r²SCAN+rVV10 predicts that HfCp(NMe2)3 adsorbed on Ru(0001), with a full layer of H in fcc hollows (coverage 0.99 per nm², intact) (remark: at best metastable, as a reacted form is lower in r2SCAN+rVV10) has a net Bader charge on the adsorbate of 0.10 e and a work function change on adsorption of -0.75 eV. rev-vdW-DF2 gives Mo(cyclo[CCHCHCHCHCH]) on the Mo(110) surface a net Bader charge on the adsorbate of -1.05 e, a work function change on adsorption (one adsorbate per 1.12 nm²) of -0.69 eV and a highest harmonic wavenumber of the adsorbate of 3064 cm-1.